Calculated properties

YZnSi (space group I41md)
functional: DFT-r2SCAN
shortest Zn–Si bond length: 2.35 angstrom
shortest Y–Zn bond length: 3.11 angstrom

Mn6GaC (space group R-3)
functional: DFT-r2SCAN
shortest Mn–C bond length: 1.98 angstrom
shortest Mn–Ga bond length: 2.74 angstrom

MnRu3Al2 (space group Cmmm)
functional: DFT-r2SCAN
shortest Ru–Al bond length: 2.56 angstrom
shortest Mn–Ru bond length: 2.57 angstrom

Ni8Al2P (space group Immm)
functional: DFT-r2SCAN
shortest Ni–P bond length: 2.12 angstrom
shortest Ni–Al bond length: 2.42 angstrom
closest Ni–Ni contact distance: 2.45 angstrom

V3Ni4As4 (space group Pm)
functional: DFT-r2SCAN
shortest Ni–As bond length: 2.28 angstrom
shortest V–As bond length: 2.44 angstrom

ScNi9Al2 (space group P4/mmm)
functional: DFT-r2SCAN
closest Ni–Ni contact distance: 2.47 angstrom
shortest Ni–Al bond length: 2.48 angstrom
shortest Sc–Ni bond length: 2.54 angstrom

C6H4N2O2S3 (space group P21/c)
functional: r2SCAN+rVV10
shortest C–H bond length: 1.08 angstrom
shortest C–N bond length: 1.31 angstrom
shortest O–S bond length: 1.44 angstrom
shortest C–S bond length: 1.70 angstrom

LaAu2Ga3 (space group C2/m)
functional: DFT-r2SCAN
closest Ga–Ga contact distance: 2.51 angstrom
shortest Au–Ga bond length: 2.55 angstrom
shortest La–Ga bond length: 3.09 angstrom

FrCuCl3 (space group C2/c)
functional: r2SCAN+rVV10
shortest Cu–Cl bond length: 2.30 angstrom
shortest Fr–Cl bond length: 3.59 angstrom

Y8Co5 (space group P21/c)
functional: DFT-r2SCAN
closest Co–Co contact distance: 2.25 angstrom
shortest Y–Co bond length: 2.71 angstrom

Na2PbPuSe4 (space group P2/m)
functional: r2SCAN+rVV10
shortest Pu–Se bond length: 2.80 angstrom
shortest Na–Se bond length: 2.95 angstrom
shortest Pb–Se bond length: 3.02 angstrom

Y3Al5S12 (space group Ia-3d)
functional: DFT-r2SCAN
shortest Al–S bond length: 2.24 angstrom
shortest Y–S bond length: 2.86 angstrom